Computed values

CsFeSiO4 (Pmc2_1, #26); r2SCAN; min(E_non-FM) − EFM -398 meV per magnetic atom